Calculated properties

With HSE06, we obtain for C on O's site next to Mg on Hf's site in monoclinic HfO2 (P21/c) (charge +1, spin 1/2, on the O site with 3 Hf at a mean 2.08 Å, about C1 symmetry, nucleus: O with 1 C at 1.43 Å, 2 Hf at 2.19 to 2.21 Å and 1 Mg at 2.46 Å, 1.43 Å from the atom with the most spin) a local p-channel spin population (PAW-sphere projection) of 0.069 electrons.

With HSE06, we obtain for Re on Al's site in alpha-Al2O3 (R-3c) (charge -1, spin 1/2, about C1 symmetry, nucleus: O with 3 Al at 1.81 to 2.01 Å and 1 Re at 2.08 Å, 2.08 Å from the atom with the most spin) a local p-channel spin population (PAW-sphere projection) of 0.019 electrons.

With HSE06, we obtain for a Si_Zr-O_i pair in monoclinic ZrO2 (P21/c) (charge -1, spin 1/2, about C1 symmetry, nucleus: O with 1 Si at 1.63 Å and 1 Zr at 2.26 Å, part of the defect and with the most spin) (remark: this charge is never the stable one) a local p-channel spin population (PAW-sphere projection) of 0.408 electrons.